We ran PBEsol on HSE06 geometries on a complex of fluorine in an interstitial position and a scandium-on-silicon substitution (F<sub>i</sub>–Sc<sub>Si</sub>) in 4H-silicon carbide [#186] (4H polytype, charge -1, spin 1/2, on the quasi-cubic site of Si, about C1 symmetry, nucleus: Si with 4 C at 1.81 to 1.88 Å, 1.81 Å from the atom with the most spin) (remark: this charge is never the stable one) and found that its Voronoi spin population of the atom is 0.011 electrons.
We ran DD-PBE0 on HSE06 geometries on a complex of a silicon-on-hafnium substitution and a niobium-on-hafnium substitution (Si<sub>Hf</sub>–Nb<sub>Hf</sub>) in baddeleyite-type hafnium dioxide (charge -1, spin 1, about C1 symmetry, nucleus: Si with 5 O at 1.69 to 1.86 Å, part of the defect, 3.26 Å from the atom with the most spin) and found that its Voronoi spin population of the atom is 0.019 electrons.